Computed values

According to DFT (r2SCAN), B at the Σ5 (210)[001] symmetric tilt grain boundary in bcc W (one solute atom per 0.90 nm²) (remark: not checked against measurements) has a free-surface segregation energy, ΔE_seg^FS, relative to interstitial solute in bulk W, for the lowest-energy site on either fracture surface (negative = segregation favored) of -4.00 eV.

At the DFT (r2SCAN) level, O at the W(001)/TiN(001) coincidence interface (area per solute 0.80 nm², supercell with 8:9 surface cells, rotation angle 45°, in-plane strains in TiN of -0.2% and -0.2%) (remark: not checked against measurements; an idealized interface, with no sites tried inside the TiN) shows a free-surface segregation energy from an interstitial site in bulk W (negative if bound), solute on the W fracture surface of -5.40 eV.